Calculated properties

DFT-PBEsol predicts that tetragonal W$_3$Nb$_2$ in I4/mmm (in the unit cell of W$_3$Mo$_2$) has a bulk resistivity × MFP, c direction of 8.462 10⁻¹⁶ Ω m².
DFT-PBE gives hexagonal WC a bulk resistivity × MFP, c direction of 29.98 10⁻¹⁶ Ω m².
DFT-PBE gives tetragonal LaPd$_2$As$_2$ in I4/mmm (in the unit cell of SrPd$_2$As$_2$) a bulk resistivity × MFP, c direction of 12.94 10⁻¹⁶ Ω m².
DFT-PBEsol gives trigonal HfZr$_2$C$_2$N in P3m1 a bulk resistivity × MFP, c direction of 23.73 10⁻¹⁶ Ω m².
DFT-PBE gives δ-Al$_3$Ni$_2$ a bulk resistivity × MFP, c direction of 18.02 10⁻¹⁶ Ω m².
DFT (LDA) predicts that hexagonal Bi in P6$_3$/mmc (remark: doubtful) has a bulk resistivity × MFP, c direction of 7.957 10⁻¹⁶ Ω m².
DFT-PBEsol predicts that tetragonal Nb$_2$Zr$_2$CN in P4mm has a bulk resistivity × MFP, c direction of 25.76 10⁻¹⁶ Ω m².
DFT-PBE gives tetragonal NiCu in I4$_1$/amd a bulk resistivity × MFP, c direction of 12.76 10⁻¹⁶ Ω m².
DFT-PBEsol predicts that tetragonal CaPd$_2$As$_2$ in I4/mmm has a bulk resistivity × MFP, c direction of 10.31 10⁻¹⁶ Ω m².
DFT-PBE predicts that Ti in P6/mmm has a bulk resistivity × MFP, c direction of 17.15 10⁻¹⁶ Ω m².
DFT-PBE predicts that tetragonal YNi$_2$B$_2$C in I4/mmm has a bulk resistivity × MFP, c direction of 12.40 10⁻¹⁶ Ω m².
DFT-PBE predicts that Hf2ZrC2N in P3m1 has a bulk resistivity × MFP, c direction of 23.45 10⁻¹⁶ Ω m².
DFT-PBE predicts that Zr2HfC3 in P-3m1 (on the lattice of Zr2TiC3) has a bulk resistivity × MFP, c direction of 28.59 10⁻¹⁶ Ω m².
DFT-PBE predicts that tetragonal CaCuS$_2$ in P4/mmm (remark: doubtful) has a bulk resistivity × MFP, c direction of 406.1 10⁻¹⁶ Ω m².
DFT-PBEsol predicts that ThCr2Si2-type BaRh$_2$As$_2$ in I4/mmm has a bulk resistivity × MFP, c direction of 14.68 10⁻¹⁶ Ω m².
PBE+D3(BJ) predicts that trigonal ZrPtSe$_4$ in P-3m1 has a bulk resistivity × MFP, c direction of 105.9 10⁻¹⁶ Ω m².
PBE+D3(BJ) predicts that 1T-TiSe$_2$ in P-3m1 has a bulk resistivity × MFP, c direction of 53.38 10⁻¹⁶ Ω m².
DFT-PBE gives tetragonal LaIrSi$_3$ in I4mm a bulk resistivity × MFP, c direction of 18.81 10⁻¹⁶ Ω m².
WC predicts that rhombohedral AgMg in R-3m has a bulk resistivity × MFP, c direction of 8.899 10⁻¹⁶ Ω m².
DFT-PBE gives rhombohedral AgAl in R-3m a bulk resistivity × MFP, c direction of 10.84 10⁻¹⁶ Ω m².
DFT-PBEsol gives PtNiGe3 in P3m1 a bulk resistivity × MFP, c direction of 10.48 10⁻¹⁶ Ω m².
DFT-PBE predicts that trigonal TiCu in P3m1 (in the unit cell of AlCu) has a bulk resistivity × MFP, c direction of 11.33 10⁻¹⁶ Ω m².
DFT-PBE predicts that trigonal NiRu$_2$Al$_3$ in P-3m1 has a bulk resistivity × MFP, c direction of 17.00 10⁻¹⁶ Ω m².
DFT-PBE predicts that trigonal HfTa$_2$C$_3$ in P-3m1 has a bulk resistivity × MFP, c direction of 11.56 10⁻¹⁶ Ω m².
DFT-PBEsol predicts that LaRhGe3 in I4mm has a bulk resistivity × MFP, c direction of 18.81 10⁻¹⁶ Ω m².
DFT-PBEsol predicts that rhombohedral WB$_2$ in R-3m has a bulk resistivity × MFP, c direction of 6.459 10⁻¹⁶ Ω m².
DFT-PBE gives trigonal HfWNbC$_3$ in P3m1 (in the unit cell of HfWVC$_3$) a bulk resistivity × MFP, c direction of 12.30 10⁻¹⁶ Ω m².
DFT-PBEsol predicts that NiMo2 in P-3m1 has a bulk resistivity × MFP, c direction of 12.31 10⁻¹⁶ Ω m².
DFT-PBEsol predicts that tetragonal CaCu$_2$P$_2$ in I4/mmm has a bulk resistivity × MFP, c direction of 17.20 10⁻¹⁶ Ω m².
revPBE gives hcp Y in P63/mmc a bulk resistivity × MFP, c direction of 6.507 10⁻¹⁶ Ω m².
DFT-PBE predicts that epsilon-TaN in P-62m has a bulk resistivity × MFP, c direction of 37.56 10⁻¹⁶ Ω m².
DFT-PBE predicts that trigonal TaSi$_2$C$_3$ in P3m1 has a bulk resistivity × MFP, c direction of 14.78 10⁻¹⁶ Ω m².